Computed values

At the B3LYP level, TiSiO4 [F-43m] (at 1.5 GPa) shows a calculated band gap of 6.2 eV.
According to SevenNet-l3i5+D3(BJ) (machine-learned potential), LiPS<sub>3</sub> [C2/m, #12] (+2% uniaxial strain along [010]) has an energy relative to the unstrained cell of 0.683 meV/atom and a uniaxial stress, positive in tension of 0.555 GPa.